Within r2SCAN meta-GGA, monoclinic FeNi2Te4 [#12] ((001) plane strained biaxially by +3%) is found to have a calculated band-gap energy of 0.00 eV.

Rb2Na4Ag2SO3 [Pm] was studied in r²SCAN+D3(BJ) (remark: doubtful), where its orientationally averaged effective hole mass (harmonic average) equals 2.023 m₀.

Within DFT (PBEsol), rhombohedral Ir3Se8 [#148] is found to have a bulk modulus B0 of 94 GPa.

rhombohedral CaBi2ZrO6 [#146] (at 6 GPa) was studied in r2SCAN meta-GGA (remark: without LO-TO splitting), where its top zone-centre optical mode equals 672 cm-1.